Calculations on a neutral W vacancy (site 2 of 3) in Ta2W5Mo (Pbam) (32-atom cell, from the pure elements) with rev-vdW-DF2 (remark: doubtful: it includes the strain energy of another functional's geometry) yield an E_form of 4.76 eV.

With PET-OMat-S (machine-learned potential), we obtain for a neutral Hf vacancy (site 1 of 5) in Hf5ZrC3N3 (P3m1) (36-atom cell, from the pure elements) an E_form of 5.46 eV.

Calculations on a neutral iridium-site vacancy (VIr) (8-fold site) in tetragonal Sc4Ir3Ag (P4/mmm) (32-atom cell, from the pure elements) with PET-MAD-S 1.6 (machine-learned potential) yield an E_form of 2.31 eV.

Calculations on a neutral aluminum-site vacancy (VAl) (site 1 of 2) in tetragonal Al3B2As5 (I-4m2) (50-atom cell, from the pure elements) with PET-OMat-S+D3(BJ) (machine-learned potential) yield an E_form of 2.09 eV.

With LDA, we obtain for a neutral Zn-on-Ir antisite in IrPdZnSn (I-4m2) (32-atom cell, from the pure elements) (remark: doubtful: it includes the strain energy of another functional's geometry) an E_form of 0.91 eV.

With r2SCAN+rVV10, we obtain for a neutral tin-site vacancy (VSn) (site 2 of 2) in monoclinic Li2SnS3 (C2/c) (24-atom cell, from the pure elements) (remark: doubtful: it includes the strain energy of another functional's geometry) an E_form of 6.62 eV.

Calculations on a neutral indium-on-magnesium antisite (InMg) in tetragonal MgRh4In3 (I4/mmm) (32-atom cell, from the pure elements) with MACE-MPA-0 (machine-learned potential) yield an E_form of 0.43 eV.

With rev-vdW-DF2, we obtain for a neutral barium interstitial (Ba_i) in trigonal NaBa2Ta3O9 (P-3m1) (30-atom cell, from the pure elements) (remark: doubtful: it includes the strain energy of another functional's geometry) an E_form of 9.89 eV.

With LDA, we obtain for a neutral phosphorus-site vacancy (VP) (site 4 of 4) in triclinic Ga2AlP2As (P1) (24-atom cell, from the pure elements) an E_form of 3.22 eV.

With SOGGA, we obtain for a neutral Cu-on-Al antisite in ZrCuAl (P-6m2) (36-atom cell, from the pure elements) (remark: doubtful: it includes the strain energy of another functional's geometry) an E_form of 1.34 eV.

Calculations on neutral hydrogen in an interstitial position (H_i) in orthorhombic Cs2ZrO3 (cesium zirconate) (Cmcm) (36-atom cell, from the pure elements) with AM05 (remark: doubtful: it includes the strain energy of another functional's geometry) yield an E_form of 2.04 eV.

With LDA, we obtain for a neutral arsenic interstitial (As_i) in rhombohedral Y8As4PSe3 (R-3m) (32-atom cell, from the pure elements) (remark: doubtful: it includes the strain energy of another functional's geometry) an E_form of 2.49 eV.

Calculations on a neutral rhodium-site vacancy (VRh) in cubic RhAuCu4 (F-43m) (24-atom cell, from the pure elements) with PBEsol yield an E_form of 1.13 eV.

Calculations on a neutral antimony interstitial (Sb_i) in tetragonal Sr2YRh4Sb3 (P-4m2) (30-atom cell, from the pure elements) with r2SCAN yield an E_form of 1.06 eV.

With PBEsol, we obtain for a neutral tin-site vacancy (VSn) in tetragonal Ag3Sn (I4/mmm) (32-atom cell, Ag-rich) an E_form of 0.89 eV.

With MACE-MPA-0 (machine-learned potential), we obtain for a neutral platinum-site vacancy (VPt) (site 1 of 4) in tetragonal Sc2Pt9Zn (P4/mmm) (24-atom cell, from the pure elements) an E_form of 1.51 eV.

Calculations on a neutral tin-site vacancy (VSn) in orthorhombic SnSb3 (Pmm2) (32-atom cell, Sn-rich) with r2SCAN (remark: doubtful) yield an E_form of 0.88 eV.

Calculations on a neutral thallium-site vacancy (VTl) in monoclinic Tl2Hg3Se4 (C2/c) (36-atom cell, from the pure elements) with r2SCAN+SOC (remark: doubtful: it includes the strain energy of another functional's geometry) yield an E_form of 1.67 eV.

Calculations on a neutral tantalum-on-tungsten antisite (TaW) (14-fold site) in monoclinic Ta2W3Mo2 (C2/m) (28-atom cell, from the pure elements) with OFR2 (remark: doubtful: it includes the strain energy of another functional's geometry) yield an E_form of -0.19 eV.

With PBEsol, we obtain for neutral oxygen in an interstitial position (O_i) in cubic TaZn7 (Fm-3m) (32-atom cell, Ta-rich) (remark: doubtful) an E_form of -0.05 eV.

Calculations on a neutral O vacancy (site 3 of 3) in La3InO3 (C2/m) (28-atom cell, from the pure elements) with HSE06 (remark: doubtful: it includes the strain energy of another functional's geometry) yield an E_form of 6.25 eV.

With HSE06, we obtain for a neutral carbon-on-nitrogen antisite (CN) in tetragonal Hf3TiC2N2 (P4/mmm) (32-atom cell, from the pure elements) (remark: doubtful: it includes the strain energy of another functional's geometry) an E_form of 1.34 eV.

Calculations on a neutral Rh-on-Au antisite (5-fold site) in Ca2RhAu3Ga4 (P-4m2) (30-atom cell, from the pure elements) with r2SCAN yield an E_form of -0.23 eV.

With HSE06, we obtain for a neutral arsenic-on-indium antisite (AsIn) (site 1 of 6) in orthorhombic In8P7As (Amm2) (32-atom cell, from the pure elements) (remark: doubtful: it includes the strain energy of another functional's geometry) an E_form of 2.39 eV.